Computed values

crystal, space group, case, functional, result
monoclinic AgSO3 (silver dithionate), C2/m, -, SevenNet-l3i5+D3(BJ) (machine-learned potential), volume per atom 15.4 Å3/atom
trigonal As4Au2Ba3Zn2, P-3m1, -, DFT (r2SCAN), cell parameter a 4.478 Å; unit-cell parameter c 16.66 Å
V2Ir3Al, P4/mmm, "Cd substituting for Al, 1 in 4", DFT (r2SCAN), cell parameter a 2.805 Å; unit-cell parameter c 10.58 Å; average nearest-neighbor distance at the 12-coordinate dopant site 2.741 Å; change in average atomic volume 2.085 %
monoclinic Ge2LaO7Sc, C2, -, hybrid DFT (HSE06), calculated maximum bandgap in the neighbourhood of the Fermi energy 5.832 eV; calculated highest occupied to lowest unoccupied eigenvalue gap 5.832 eV
rhombohedral Ca3UO6 (tricalcium uranate), R-3, "V(U)^{0} defect (site 1 of 2), supercell of 40 atoms", hybrid DFT (HSE06), calculated highest occupied to lowest unoccupied eigenvalue gap 2.724 eV; M_tot per cell 6 μB; maximum site-projected spin moment 0.938 μB
CaCO3, P-1, "(001) surface, 6.2 Å film", hybrid DFT (HSE06), conduction band minimum below the vacuum level 0.96 eV
rhombohedral CoCuS2(11-20) surface, R-3m, 14.9 Å thin film, HISS, ionization potential (IP) 6.43 eV
tetragonal Al3Pt2Ru2Ti(110) surface, P4mm, 10.9 Å thin film, PET-OMat-S (machine-learned potential), E_surf 1.62 J/m^2